ZrAu3 (space group Pmmn), at the r2SCAN equilibrium geometry, lattice constants ordered a < c < b by DFT (r2SCAN) -> ballistic conductance per area (across the (001) plane) 0.402 ×10¹⁵ S/m², ballistic conductance per area (across the (100) plane) 0.477 ×10¹⁵ S/m², ballistic conductance per area (across the (010) plane) 0.705 ×10¹⁵ S/m², ballistic conductance per area (across the (110) plane) 0.549 ×10¹⁵ S/m², ballistic conductance per area (across the (101) plane) 0.472 ×10¹⁵ S/m², ballistic conductance per area (across the (011) plane) 0.557 ×10¹⁵ S/m²
CaAuSn (space group Imm2), r2SCAN-relaxed structure, a < b < c by DFT (r2SCAN) -> ballistic conductance per area (across the (001) plane) 0.212 ×10¹⁵ S/m², ballistic conductance per area (across the (100) plane) 0.247 ×10¹⁵ S/m², ballistic conductance per area (across the (010) plane) 0.358 ×10¹⁵ S/m², ballistic conductance per area (across the (110) plane) 0.294 ×10¹⁵ S/m², ballistic conductance per area (across the (101) plane) 0.235 ×10¹⁵ S/m², ballistic conductance per area (across the (011) plane) 0.320 ×10¹⁵ S/m²
Ir2Si (space group Pnma), r2SCAN-relaxed structure, b < a < c by r²SCAN with spin–orbit coupling -> ballistic conductance per area (across the (001) plane) 0.279 ×10¹⁵ S/m², ballistic conductance per area (across the (100) plane) 0.404 ×10¹⁵ S/m², ballistic conductance per area (across the (010) plane) 0.433 ×10¹⁵ S/m², ballistic conductance per area (across the (110) plane) 0.430 ×10¹⁵ S/m², ballistic conductance per area (across the (101) plane) 0.366 ×10¹⁵ S/m², ballistic conductance per area (across the (011) plane) 0.416 ×10¹⁵ S/m²
Li2AgPb (space group F-43m), DFT-r2SCAN optimised crystal structure by r²SCAN with spin–orbit coupling -> ballistic conductance per area (across the (001) plane) 0.505 ×10¹⁵ S/m², ballistic conductance per area (across the (110) plane) 0.520 ×10¹⁵ S/m², ballistic conductance per area (across the (111) plane) 0.538 ×10¹⁵ S/m²